DFT results

Q: What does r2SCAN+rVV10 give for monoclinic CmSb$_{12}$As$_{11}$Te$_{36}$ (No. 8)?
A: The crystal density is 6.24 g/cm^3, the E$_{hull}$ (compound itself excluded from the hull) is 28 meV atom⁻¹ and the crystal binding energy relative to isolated atoms is 2.80 eV/atom.

Task: estimate the r2SCAN+rVV10 result for monoclinic CrO$_{15}$Re$_{2}$Ta$_{2}$ (No. 5).
Answer: crystal density 6.04 g/cm^3, E$_{hull}$ (compound itself excluded from the hull) 40 meV atom⁻¹ and crystal binding energy relative to isolated atoms 6.10 eV/atom

Q: What does r²SCAN give for trigonal Cu$_{3}$Sb$_{2}$Sn$_{2}$ (No. 164)?
A: The crystal density is 7.77 g/cm^3, the crystal binding energy relative to isolated atoms is 3.27 eV/atom and the density of states at the Fermi level is 0.37 per eV per atom.

Task: estimate the r²SCAN result for hexagonal B$_{4}$MoNb (No. 191).
Answer: crystal density 7.16 g/cm^3, E$_{hull}$ (compound itself excluded from the hull) 102 meV atom⁻¹, crystal binding energy relative to isolated atoms 6.63 eV/atom and density of states at the Fermi level 0.39 per eV per atom

Q: What does r²SCAN give for orthorhombic O$_{6}$Ta$_{2}$Zn?
A: The crystal density is 8.49 g/cm^3, the E$_{hull}$ (compound itself excluded from the hull) is -17 meV atom⁻¹ and the crystal binding energy relative to isolated atoms is 6.62 eV/atom.

Q: What does r²SCAN give for Ti8O15 (C2/m)?
A: The crystal density is 4.02 g/cm^3, the E$_{hull}$ (compound itself excluded from the hull) is 12 meV atom⁻¹, the crystal binding energy relative to isolated atoms is 6.77 eV/atom and the density of states at the Fermi level is 0.14 per eV per atom.

Q: What does r2SCAN+rVV10 give for tetragonal Ca$_{10}$Sb$_{2}$Te$_{7}$ (No. 119)?
A: The crystal density is 4.15 g/cm^3 and the crystal binding energy relative to isolated atoms is 4.09 eV/atom.

Q: What does r²SCAN give for tetragonal As$_{2}$CaFe$_{2}$ (No. 139)?
A: The crystal density is 5.39 g/cm^3, the E$_{hull}$ (compound itself excluded from the hull) is 7 meV atom⁻¹, the crystal binding energy relative to isolated atoms is 4.01 eV/atom and the density of states at the Fermi level is 0.11 per eV per atom.

Task: estimate the r²SCAN result for monoclinic AlMoSi (No. 5).
Answer: crystal density 5.90 g/cm^3, E$_{hull}$ (compound itself excluded from the hull) 45 meV atom⁻¹, crystal binding energy relative to isolated atoms 5.01 eV/atom and density of states at the Fermi level 0.58 per eV per atom

Task: estimate the PBEsol result for trigonal Li$_{2}$N$_{8}$Sc$_{2}$Zr$_{5}$ (No. 156).
Answer: crystal density 5.91 g/cm^3, E$_{hull}$ (compound itself excluded from the hull) 29 meV atom⁻¹ and density of states at the Fermi level 0.18 per eV per atom

Q: What does r²SCAN give for hexagonal Mg$_{16}$S$_{3}$Se$_{13}$ (No. 194)?
A: The crystal density is 3.92 g/cm^3, the E$_{hull}$ (compound itself excluded from the hull) is 32 meV atom⁻¹ and the crystal binding energy relative to isolated atoms is 3.64 eV/atom.

Task: estimate the r²SCAN result for cubic MgPt$_{2}$Sn$_{3}$ (No. 224).
Answer: crystal density 9.95 g/cm^3, E$_{hull}$ (compound itself excluded from the hull) -34 meV atom⁻¹, crystal binding energy relative to isolated atoms 4.46 eV/atom and density of states at the Fermi level 0.26 per eV per atom

Task: estimate the r2SCAN+U result for cubic MnO$_{7}$V$_{2}$ (No. 205).
Answer: crystal density 3.09 g/cm^3 and E$_{hull}$ (compound itself excluded from the hull) 35 meV atom⁻¹

Q: What does HSEsol give for monoclinic FMg$_{16}$NaTe$_{31}$Zn$_{15}$ (No. 8)?
A: The crystal density is 4.56 g/cm^3.

Q: What does r²SCAN give for monoclinic Al$_{3}$Ba$_{4}$FN$_{2}$O$_{17}$SiSr$_{4}$Y$_{4}$ (No. 8)?
A: The crystal density is 5.51 g/cm^3 and the crystal binding energy relative to isolated atoms is 6.12 eV/atom.

Q: What does r²SCAN give for trigonal C$_{3}$Nb$_{4}$Sn$_{2}$ (No. 164)?
A: The crystal density is 7.51 g/cm^3, the crystal binding energy relative to isolated atoms is 6.58 eV/atom and the density of states at the Fermi level is 0.388 per eV per atom.

Q: What does r²SCAN give for cubic TcW$_{15}$ (No. 221)?
A: The crystal density is 18.75 g/cm^3, the crystal binding energy relative to isolated atoms is 7.85 eV/atom and the density of states at the Fermi level is 0.528 per eV per atom.

Task: estimate the r2SCAN+rVV10 result for trigonal Na$_{5}$TlC$_{12}$(BH$_{4}$)$_{2}$ (No. 164).
Answer: crystal density 2.58 g/cm^3, E$_{hull}$ (compound itself excluded from the hull) 37 meV atom⁻¹, crystal binding energy relative to isolated atoms 4.87 eV/atom and density of states at the Fermi level 0.19 per eV per atom

Q: What does r²SCAN give for monoclinic CaK$_{3}$Mn$_{4}$O$_{16}$SrY$_{3}$ (No. 6)?
A: The crystal density is 4.72 g/cm^3, the E$_{hull}$ (compound itself excluded from the hull) is 38 meV atom⁻¹ and the crystal binding energy relative to isolated atoms is 5.44 eV/atom.

Task: estimate the r2SCAN+rVV10 result for monoclinic Bi$_{2}$Cr$_{4}$O$_{15}$ (No. 5).
Answer: crystal density 4.44 g/cm^3, E$_{hull}$ (compound itself excluded from the hull) 55 meV atom⁻¹ and crystal binding energy relative to isolated atoms 4.63 eV/atom

Q: What does r²SCAN give for tetragonal AlReRuSi$_{2}$ (No. 107)?
A: The crystal density is 9.36 g/cm^3, the E$_{hull}$ (compound itself excluded from the hull) is -11 meV atom⁻¹, the crystal binding energy relative to isolated atoms is 5.96 eV/atom and the density of states at the Fermi level is 0.06 per eV per atom.

Q: What does r²SCAN give for norsethite BaC$_{2}$MgO$_{6}$ (No. 167)?
A: The crystal density is 3.84 g/cm^3, the E$_{hull}$ (compound itself excluded from the hull) is 1 meV atom⁻¹ and the crystal binding energy relative to isolated atoms is 5.91 eV/atom.
Experimentally, BaC2MgO6 (norsethite) has a density of 3.84 g/cm³.

Task: estimate the r²SCAN result for orthorhombic AlF$_{8}$Li$_{5}$ (No. 26).
Answer: crystal density 2.65 g/cm^3, E$_{hull}$ (compound itself excluded from the hull) 32 meV atom⁻¹ and crystal binding energy relative to isolated atoms 4.68 eV/atom

Q: What does r²SCAN give for cubic GeNb (No. 198)?
A: The crystal density is 8.11 g/cm^3, the E$_{hull}$ (compound itself excluded from the hull) is 69 meV atom⁻¹, the crystal binding energy relative to isolated atoms is 5.53 eV/atom and the density of states at the Fermi level is 0.38 per eV per atom.